Simulation summary

tetragonal LaSnBi2 (#123) by MVS => density of states within about 0.4 eV of the Fermi level 0.593 states/eV per atom
rhombohedral Au6Zn8Sn (#148), Ni substitutional on Zn (6-fold site), on 1 of 16 sublattice sites by DFT-r2SCAN => density of states within about 0.4 eV of the Fermi level 0.304 states/eV per atom